| crystal | system | method | remark | E_CBM - E(0/-2) [eV] | E_CBM - E(0/-1) [eV] | E_CBM - E(-1/-2) [eV] |
|---|---|---|---|---|---|---|
| interstitial O2 in low-density a-InGaZnO4 (4.75 g/cm³) | at a site beside a void where it rests at charge 0 as a triplet O2 molecule, with O bonded to no metal, and O bonded to no metal | HSE06 (relaxed in HSE06) | a learned potential made the glass; not checked against measurements, and a related check on crystals missed; one site in one model | 0.55 | 0.92 | 0.19 |